formula; space group; system; functional; remark; CBM effective mass [m_0]
PbMgSSe; Pmm2; -; PBEsol; -; 0.43
Ba3Ti2SnO9; Cmmm; under an applied pressure of 5 GPa; r²SCAN; -; 2.05
ordered Sc0.5In0.5N; Pmm2; under biaxial strain of +0.75% in the (001) plane; PBE; -; 0.22
AlB5N5P; Amm2; -; PBE+D3(BJ); -; 0.47
TaOBr3; C2/m; -; r²SCAN; -; 1.99
K2CaC2O6; R-3m; +1.5% uniaxial strain along [1-100]; PBEsol+D3; -; 1.24
WMo3S4Se4; P3m1; +1.8% shear strain between [11-20] and [1-100]; PBE+D3(BJ); doubtful: the gap is so narrow that the bands may be inverted; 0.63
Sr2ZnTeO6; I4/m; -; PBEsol; -; 0.35
LiGaS2; R3m; -; optB88-vdW; -; 0.19
WMoTeSe3; P1; -; LDA; doubtful; 0.55
TiWO5; Pm; +2% biaxial (001) strain at constant perpendicular cell length; optB88-vdW; -; 0.79
CsInO2; P63/mmc; under an applied pressure of 8 GPa; LDA; -; 0.31
ordered Ge0.5Si0.5O2; P63; -; WC; -; 0.56
AuScF4; R-3m; -; r²SCAN; -; 0.68
PbCdSe2; R-3m; -; TPSS; -; 0.19
Al4GeO8; C2/m; -; LDA; -; 0.42
PbHgSe2; P3m1; -; LDA; doubtful; 0.09
MnWO4; P2/c; under biaxial strain of +1.5% in the (100) plane; PBEsol; -; 1.65
ordered Hf0.5Zr0.5O2; Pmmn; under biaxial strain of -3% in the (001) plane; revTPSS; -; 1.03
Cs3Cl2Br; Immm; uniaxial [100] strain of -1.2%; r²SCAN; -; 0.39
In2AlGaO6; R3; under an applied pressure of 12 GPa; PBEsol; -; 0.26
AlGaSbAs; Cm; -; r²SCAN; doubtful: the gap is so narrow that the bands may be inverted; 0.07
Sc2TaNbO8; P2; shear strain of +6.75% between the [010] and [100] directions; optB88-vdW; -; 2.23
half-Heusler ScPdSb; F-43m; -; r²SCAN; -; 0.82